DFT results

- rutile TiO2 [P42/mnm], Tc on Ti's site, net spin 1 μB at charge +2 and 2 μB at charge +1: HISS (remark: depends on the cell's size; the host also self-traps holes; such barriers missed their lab check, and real ones can be far lower) classical hole trapping barrier from configuration-coordinate potential energy curves, defect charge +1 before capture 0.07 eV, hole capture barrier from Marcus theory (initial charge state +1) 0.05 eV
- bixbyite diindium trioxide [Ia-3], (N(O) + H(i)) complex, total magnetic moment 1 μB for q = +3 and 0 μB for q = +2, metastable configuration at q = +2: HISS (remark: it has rearranged away from the named sites; one charge is never the lowest (negative U); the pair isn't bound at some charges; the carrier changes its orbital on the way; the host also self-traps holes; from an extrapolated curve; such barriers missed their lab check, and real ones can be far lower) classical hole trapping barrier from configuration-coordinate potential energy curves, defect charge +2 before capture 0.04 eV
- alpha-aluminum(III) oxide [R-3c], (Zn(Al) + H(i)) complex, total magnetic moment 1 μB for q = -1 and 0 μB for q = -2: HISS (remark: one charge is never the lowest (negative U); the pair isn't bound at some charges; such barriers missed their lab check, and real ones can be far lower) classical electron trapping barrier from configuration-coordinate potential energy curves, defect charge -1 before capture 0.20 eV, Marcus barrier for electron capture in charge state -1 0.18 eV, hole capture barrier from Marcus theory (initial charge state -2) 1.47 eV
- alpha-quartz silicon(IV) oxide, (Ga(Si) + Zr(Si)) complex, total magnetic moment 1 μB for q = 0 and 0 μB for q = -1: r2SCAN meta-GGA (remark: the pair isn't bound at some charges; from an extrapolated curve; such barriers missed their lab check, and real ones can be far lower) classical electron trapping barrier from configuration-coordinate potential energy curves, defect charge 0 before capture 1.99 eV, classical hole trapping barrier from configuration-coordinate potential energy curves, defect charge -1 before capture 0.02 eV, hole capture barrier from Marcus theory (initial charge state -1) 0.00 eV
- 4H-carborundum, (O(C) + Vac(C)) complex, first defect on the hexagonal (h) and second on the cubic (k) C site, net magnetic moment 0 μB when the charge is +2 and 1 μB when it is +1: HISS (remark: from an extrapolated curve; such barriers missed their lab check, and real ones can be far lower) classical electron trapping barrier from configuration-coordinate potential energy curves, defect charge +2 before capture 1.08 eV
- 2H-aluminium nitride, Sr(Al), total magnetic moment 3 μB for q = +2 and 2 μB for q = +1, metastable configuration at q = +1: r2SCAN meta-GGA (remark: the spin is unsure; one charge would lose its carrier to a band; such barriers missed their lab check, and real ones can be far lower) classical hole trapping barrier from configuration-coordinate potential energy curves, defect charge +1 before capture 0.23 eV, hole capture barrier from Marcus theory (initial charge state +1) 0.22 eV
- rutile tin(IV) oxide, Vac(O), total magnetic moment 0 μB for q = +2 and 1 μB for q = +1: HSE06 hybrid DFT (remark: from an extrapolated curve; such barriers missed their lab check, and real ones can be far lower) classical electron trapping barrier from configuration-coordinate potential energy curves, defect charge +2 before capture 0.03 eV, Marcus barrier for electron capture in charge state +2 0.04 eV, hole capture barrier from Marcus theory (initial charge state +1) 0.79 eV
- m-hafnium(IV) oxide, (Ti(Hf) + N(i)) complex, total magnetic moment 0 μB for q = -1 and 1 μB for q = -2, metastable configuration at q = -1: DD-r2SCAN (remark: one charge is never the lowest (negative U); such barriers missed their lab check, and real ones can be far lower) classical electron trapping barrier from configuration-coordinate potential energy curves, defect charge -1 before capture 0.39 eV, Marcus barrier for electron capture in charge state -1 0.41 eV
- indium gallium zinc oxide [P2/m], (Hf(In) + Vac(Ga)) complex, cation-ordered model, 6-fold O-coordinated In site, mean neighbour distance 2.19 Å, spin moment 1 μB at charge +1 and 2 μB at charge 0, higher-energy local minimum at charge +1: r2SCAN meta-GGA (remark: may be a broken-symmetry spin state; one charge is never the lowest (negative U); one charge would lose its carrier to a band; from an extrapolated curve; such barriers missed their lab check, and real ones can be far lower) classical electron trapping barrier from configuration-coordinate potential energy curves, defect charge +1 before capture 1.66 eV, Marcus barrier for electron capture in charge state +1 1.98 eV, hole capture barrier from Marcus theory (initial charge state 0) 0.16 eV
- diamond cubic Si [Fd-3m], Ga on Si's site next to Ga on Si's site, net spin 0 μB at charge 0 and 1 μB at charge -1: HISS (remark: from an extrapolated curve; such barriers missed their lab check, and real ones can be far lower) classical electron trapping barrier from configuration-coordinate potential energy curves, defect charge 0 before capture 0.06 eV
- zinc blende cadmium(II) telluride, Mo(Cd), total magnetic moment 2 μB for q = +2 and 3 μB for q = +1: HISS (remark: from an extrapolated curve; such barriers missed their lab check, and real ones can be far lower) classical electron trapping barrier from configuration-coordinate potential energy curves, defect charge +2 before capture 0.95 eV
- A-lanthanum sesquioxide, C(La), total magnetic moment 0 μB for q = +1 and 1 μB for q = 0: HISS (remark: one charge is never the lowest (negative U); from an extrapolated curve; such barriers missed their lab check, and real ones can be far lower) classical electron trapping barrier from configuration-coordinate potential energy curves, defect charge +1 before capture 0.09 eV, Marcus barrier for electron capture in charge state +1 0.09 eV
- beta-gallium sesquioxide [C2/m], substitutional vanadium on the gallium site, Ga site in a shell of 6 O, mean radius 2.00 Å, charge states +2 and +1 with net moments of 0 μB and 1 μB respectively, the +2 state being metastable: DD-r2SCAN (remark: the host also self-traps holes; such barriers missed their lab check, and real ones can be far lower) classical hole trapping barrier from configuration-coordinate potential energy curves, defect charge +1 before capture 0.01 eV, hole capture barrier from Marcus theory (initial charge state +1) 0.00 eV
- red copper oxide [Pn-3m], Cl(O), total magnetic moment 1 μB for q = 0 and 0 μB for q = -1, metastable configuration at q = -1: r2SCAN meta-GGA (remark: it has rearranged away from the named sites; one charge is never the lowest (negative U); such barriers missed their lab check, and real ones can be far lower) classical electron trapping barrier from configuration-coordinate potential energy curves, defect charge 0 before capture 0.00 eV, Marcus barrier for electron capture in charge state 0 0.00 eV, hole capture barrier from Marcus theory (initial charge state -1) 0.43 eV
- beta-trisilicon tetranitride [P6_3/m], Ta(i), total magnetic moment 2 μB for q = +3 and 3 μB for q = +2: r2SCAN meta-GGA (remark: such barriers missed their lab check, and real ones can be far lower) classical hole trapping barrier from configuration-coordinate potential energy curves, defect charge +2 before capture 0.08 eV, hole capture barrier from Marcus theory (initial charge state +2) 0.08 eV
- tetragonal strontium titanium trioxide [I4/mcm], Ru(Ti), total magnetic moment 2 μB for q = +2 and 3 μB for q = +1: HSE06 hybrid DFT (remark: the carrier changes its orbital on the way; depends on the cell's size; may include a distortion of the host itself; from an extrapolated curve; such barriers missed their lab check, and real ones can be far lower) classical hole trapping barrier from configuration-coordinate potential energy curves, defect charge +1 before capture 0.04 eV
- wurtzite GaN [P63mc], In on Ga's site next to interstitial N, net spin 2 μB at charge +1 and 1 μB at charge 0, in a metastable form at charge 0: r2SCAN meta-GGA (remark: the pair isn't bound at some charges; from an extrapolated curve; such barriers missed their lab check, and real ones can be far lower) classical hole trapping barrier from configuration-coordinate potential energy curves, defect charge 0 before capture 0.07 eV
- zinc-blende GaAs [F-43m], Cu on Ga's site next to interstitial H, net spin 1 μB at charge 0 and 0 μB at charge -1: HSE06 hybrid DFT (remark: from an extrapolated curve; such barriers missed their lab check, and real ones can be far lower) classical hole trapping barrier from configuration-coordinate potential energy curves, defect charge -1 before capture 0.05 eV, hole capture barrier from Marcus theory (initial charge state -1) 0.03 eV
- diamond-cubic Ge [Fd-3m], Al on Ge's site next to In on Ge's site, net spin 1 μB at charge -1 and 0 μB at charge -2: r2SCAN meta-GGA (remark: the pair isn't bound at some charges; such barriers missed their lab check, and real ones can be far lower) classical electron trapping barrier from configuration-coordinate potential energy curves, defect charge -1 before capture 0.00 eV
- hafnium zirconate [Pc], Fe(Hf), total magnetic moment 5 μB for q = -1 and 4 μB for q = -2: HISS (remark: the host also self-traps holes; such barriers missed their lab check, and real ones can be far lower) classical hole trapping barrier from configuration-coordinate potential energy curves, defect charge -2 before capture 1.72 eV, hole capture barrier from Marcus theory (initial charge state -2) 1.50 eV